Compound & Case & Functional & Remark & Result \\
\hline
oxygen-vacancy–nitrogen complex near the interface of an amorphous Al₂O₃ film on amorphous InGaZnO₄ & distance from interface 2 into the amorphous InGaZnO₄: 2.5 Å & HISS & one site in one model; a nearby site is lower; a lower state of another sort isn't counted; a lower structure may be missing; includes a wider rearrangement of the stack; an unsure charge correction; not checked against measurements & nitrogen binding energy (positive when bound, relative to the free atom) for E_F at the top of the valence band of amorphous InGaZnO₄ 5.85 eV; binding energy of N relative to a free N atom (positive if bound), Fermi level at midgap of amorphous InGaZnO₄ 4.07 eV \\
an O vacancy with added N near the interface of amorphous SiO2 on amorphous InGaZnO4 & 1.3 Å into the amorphous InGaZnO4 from interface 1 & DFT-HSE06 & one site in one model; not checked against measurements & N binding energy at fixed charge state q = +1 (free-atom reference, positive = bound) 3.09 eV; N binding energy at fixed charge state q = 0 (free-atom reference, positive = bound) 3.96 eV \\